1. TiAuGa [F-43m]: MS2 mean electron effective mass 0.66 m_e
2. Na2LiAg3C6 [R32], +2.25% uniaxial strain along [11-20]: DFT-r2SCAN volume 19.8 Å³/atom